Simulation summary

Y₂HgZn₃ (P6/mmm), wavelength: 633, thickness: 10 by r2SCAN+rVV10 => smallest eigenvalue of the plasma frequency tensor 3.96 eV, reflectance (633 nm) 57 %, localised surface plasmon Q factor (−ε_1/ε_2) for 633 nm light 0.47, color coordinate L* 77, colour coordinate a* 1, b* value 18
YRuSn2 (Cmcm), wavelength: 633, thickness: 10 by GGA-PBEsol => smallest eigenvalue of the plasma frequency tensor 2.41 eV, reflectance (633 nm) 47 %, localised surface plasmon Q factor (−ε_1/ε_2) for 633 nm light 0.00, color coordinate L* 76, colour coordinate a* -4, b* value 2
LiBe₂O₂ (R3̄m) by r2SCAN+rVV10 => smallest eigenvalue of the plasma frequency tensor 0.80 eV, total solar absorptance of a smooth, flat surface 46 %, localised surface plasmon Q factor (−ε_1/ε_2) for 633 nm light 0.52, reflectance (633 nm) 63 %, T_vis (daylight, 10 nm thick film) 99 %, reflectance difference between polarizations at 633 nm 79 points
KInC₄ (P6/mmm) by r2SCAN+rVV10 => smallest eigenvalue of the plasma frequency tensor 0.42 eV, total solar absorptance of a smooth, flat surface 59 %, localised surface plasmon Q factor (−ε_1/ε_2) for 633 nm light 0.00, reflectance (633 nm) 14 %, reflectance difference between polarizations at 633 nm 6 points
GeSb (Fm-3m), wavelength: 532, thickness: 10 by GGA-PBEsol => smallest eigenvalue of the plasma frequency tensor 11.09 eV, energy width ΔE of the transparent range above the lowest plasmon resonance 0.00 eV, reflectance (532 nm) 92 %, localised surface plasmon Q factor (−ε_1/ε_2) for 532 nm light 4.33, color coordinate L* 97, colour coordinate a* 0.00
Lu₂InC (P6₃/mmc), wavelength: 633, thickness: 10 by GGA-PBEsol => smallest eigenvalue of the plasma frequency tensor 0.84 eV, reflectance (633 nm) 53 %, localised surface plasmon Q factor (−ε_1/ε_2) for 633 nm light 0.06, color coordinate L* 75, colour coordinate a* -1, b* value 14
PtAlSi (F4̄3m), wavelength: 633, thickness: 10 by GGA-PBEsol => smallest eigenvalue of the plasma frequency tensor 7.11 eV, reflectance (633 nm) 50 %, localised surface plasmon Q factor (−ε_1/ε_2) for 633 nm light 0.81, color coordinate L* 60, colour coordinate a* 19, b* value -4
ZrNi₂Al₅ (I4/mmm), wavelength: 633, thickness: 10 by r²SCAN => smallest eigenvalue of the plasma frequency tensor 2.92 eV, principal plasma energy ratio ħω_p,mid/ħω_p,max 1, reflectance (633 nm) 51 %, localised surface plasmon Q factor (−ε_1/ε_2) for 633 nm light 0.00, color coordinate L* 76, colour coordinate a* 0.00
Cs₂PtAu (P3̄m1) by r2SCAN+rVV10 => smallest eigenvalue of the plasma frequency tensor 0.32 eV, total solar absorptance of a smooth, flat surface 63 %, localised surface plasmon Q factor (−ε_1/ε_2) for 1064 nm light 0.09, reflectance (1064 nm) 38 %, T_vis (daylight, 10 nm thick film) 74 %, reflectance difference between polarizations at 1064 nm 56 points
Cr₃GeC (Cmcm), wavelength: 532, thickness: 10 by r²SCAN => smallest eigenvalue of the plasma frequency tensor 1.11 eV, principal plasma energy ratio ħω_p,mid/ħω_p,max 0.84, reflectance (532 nm) 51 %, localised surface plasmon Q factor (−ε_1/ε_2) for 532 nm light 0.00, color coordinate L* 77, colour coordinate a* -1
LaAuSb₂ (P4/nmm), wavelength: 633, thickness: 10 by GGA-PBEsol => smallest eigenvalue of the plasma frequency tensor 2.01 eV, reflectance (633 nm) 59 %, localised surface plasmon Q factor (−ε_1/ε_2) for 633 nm light 0.00, color coordinate L* 82, colour coordinate a* -1, b* value 3
ScRuP (P6̄2m), wavelength: 633, thickness: 10 by r2SCAN+rVV10 => smallest eigenvalue of the plasma frequency tensor 1.54 eV, reflectance (633 nm) 46 %, localised surface plasmon Q factor (−ε_1/ε_2) for 633 nm light 0.00, color coordinate L* 74, colour coordinate a* 0.00, b* value 0.00
PdGaO₂ (R3̄m), wavelength: 633, thickness: 10 by r2SCAN+rVV10 => smallest eigenvalue of the plasma frequency tensor 1.06 eV, energy width ΔE of the transparent range above the lowest plasmon resonance 0.29 eV, reflectance (633 nm) 32 %, localised surface plasmon Q factor (−ε_1/ε_2) for 633 nm light 0.00, color coordinate L* 62, colour coordinate a* 3
KCaBe₄As₄ (Cmmm) by r²SCAN => smallest eigenvalue of the plasma frequency tensor 0.70 eV, total solar absorptance of a smooth, flat surface 59 %, localised surface plasmon Q factor (−ε_1/ε_2) for 633 nm light 0.00, reflectance (633 nm) 11 %, T_vis (daylight, 10 nm thick film) 84 %, reflectance difference between polarizations at 633 nm 26 points
NaHg (I4/mmm), wavelength: 800, thickness: 10 by GGA-PBEsol => smallest eigenvalue of the plasma frequency tensor 5.17 eV, principal plasma energy ratio ħω_p,mid/ħω_p,max 1, energy width ΔE of the transparent range above the lowest plasmon resonance 0.00 eV, reflectance (800 nm) 91 %, localised surface plasmon Q factor (−ε_1/ε_2) for 800 nm light 4.95, color coordinate L* 76
MgZr₂CF₄ (R3̄m) by r2SCAN+rVV10 => smallest eigenvalue of the plasma frequency tensor 0.00 eV, total solar absorptance of a smooth, flat surface 45 %, localised surface plasmon Q factor (−ε_1/ε_2) for 1550 nm light 2.35, reflectance (1550 nm) 67 %, reflectance difference between polarizations at 1550 nm 71 points